Computed values

HISS gives HgCdSSe [P6$_{3}$mc] a theoretical smallest direct gap of 1.164 eV.

HISS+SOC predicts that Ba$_{2}$SrCu$_{6}$Al$_{3}$ [C2/m] has an energy of mixing from BaCu2Al and SrCu2Al in the R-3m structure of 2.619 meV/atom.